Computed values

| compound | space group | case | functional | remark | result | observed |
|---|---|---|---|---|---|---|
| Sr<sub>2</sub>YVO<sub>6</sub> | No. 14 | at 8 GPa | r²SCAN | - | V/N 13 Å³/atom | - |
| ordered GeSe<sub>0.25</sub>Te<sub>0.75</sub> | No. 8 | under biaxial strain of -2.4% in the (001) plane | r²SCAN | - | strain energy 5.605 meV atom⁻¹; mean in-plane normal stress in the tension-positive convention -1.278 GPa | - |
| BaPtPb | P213 | on the lattice of BaPtGe | WC | doubtful: the average over energy may be far from the value at the Fermi level itself, and can even change the other way | density of electronic states g(E) within roughly 0.4 eV on either side of the Fermi level 0.358 states/eV per atom | - |
| SrIn | No. 166 | atoms initially in the CuPt-type arrangement | HSE12s | - | bulk modulus B 23 GPa | - |
| Mg<sub>2</sub>GeO<sub>4</sub> | No. 122 | under biaxial strain of -1.5% in the (001) plane | r²SCAN | - | strain energy 2.306 meV atom⁻¹; mean in-plane normal stress in the tension-positive convention -1.751 GPa | - |
| Zr4NiPd3Sb4 | Fmm2 | - | PBEsol+DMFT | - | largest paramagnetic-state d-shell local moment at long times 0.097 Bohr magnetons; max. instantaneous d moment 1.025 Bohr magnetons; quasiparticle mass renormalization 1.046 | - |
| ScMn<sub>2</sub>Ga<sub>4</sub> | No. 139 | - | r²SCAN | - | density of electronic states g(E) within roughly 0.2 eV on either side of the Fermi level 0.562 states/eV per atom; spin polarisation in the vicinity of the Fermi level -14.61 %; polycrystalline shear modulus in the Voigt-Reuss-Hill approximation 56.01 GPa; polycrystalline Young's modulus (Hill) 134.3 GPa; single-crystal elastic constant C11 170.6 GPa; single-crystal elastic constant C12 54.08 GPa | - |
| β-acetonitrile (C<sub>2</sub>H<sub>3</sub>N) | - | - | MN15-L | - | theoretical lowest direct band-gap energy E<sub>dir</sub> 7.389 eV | - |
| Cd<sub>6</sub>S<sub>5</sub>Se | No. 157 | - | PBEsol | - | V/N 25 Å³/atom | - |
| BaIrRhO<sub>6</sub> | No. 149 | - | MACE-MPA-0 (machine-learned potential) | - | polycrystalline shear modulus in the Voigt-Reuss-Hill approximation 27.51 GPa; polycrystalline Young's modulus (Hill) 74.21 GPa; single-crystal elastic constant C11 145.8 GPa; single-crystal elastic constant C12 80.21 GPa; single-crystal elastic constant C13 49.69 GPa; single-crystal elastic constant C33 106.2 GPa | - |
| TaNbW2 | Pmmm | - | LDA | - | density of electronic states g(E) within roughly 0.2 eV on either side of the Fermi level 0.711 states/eV per atom; average band velocity magnitude at E<sub>F</sub> 6.649 10⁵ m/s | - |
| PbSnS<sub>2</sub> | No. 38 | under biaxial strain of +1% in the (001) plane | HSE06 | - | theoretical bandgap 1.2 eV | unstrained PbSnS2 (Pnma): optical gap = 1.05 eV |
| SrPt<sub>2</sub>B<sub>2</sub> | No. 70 | - | r²SCAN | - | density of electronic states g(E) within roughly 0.2 eV on either side of the Fermi level 0.409 states/eV per atom | - |
| LiTaPt<sub>2</sub> | No. 123 | - | r²SCAN | - | density of electronic states g(E) within roughly 0.2 eV on either side of the Fermi level 0.535 states/eV per atom; polycrystalline shear modulus in the Voigt-Reuss-Hill approximation 76.02 GPa; polycrystalline Young's modulus (Hill) 193.5 GPa; single-crystal elastic constant C11 264.2 GPa; single-crystal elastic constant C12 110.1 GPa; single-crystal elastic constant C13 101.3 GPa | - |
| SrPt3B | P4mm | - | RPA@r²SCAN | - | formation energy -0.6 eV atom⁻¹ | - |
| CdHg2S2Se | C2 | - | r²SCAN+rVV10 | - | formation energy -0.4 eV atom⁻¹ | - |